intermetallic FeAuAl2 in P4/mmm / r2SCAN / unscreened free-electron (Drude) plasma energy 3.98 eV / lowest principal unscreened plasma frequency 3.88 eV / lowest plasmon excitation energy 18.00 eV / quasi-static Q_LSPR (−ε1/ε2) at 633 nm 0.21 / solar-weighted absorptance of an optically thick sample 41 % / T_lum (film thickness 10 nm) 24 %
Ti4MoC4N in R-3m / r2SCAN / unscreened free-electron (Drude) plasma energy 4.18 eV / lowest principal unscreened plasma frequency 3.71 eV / lowest plasmon excitation energy 12.60 eV / solar-weighted absorptance of an optically thick sample 47 % / T_lum (film thickness 10 nm) 38 % / hyperbolic bandwidth 0.00 eV